Computed values

Q: What does r²SCAN linear response give for Na2V2As2O in I4/mmm?
A: The magnon bandwidth by linear response is 394 meV, the Curie-Weiss temperature by linear response is -575 K and the magnon speed by linear response is 82.1 km/s.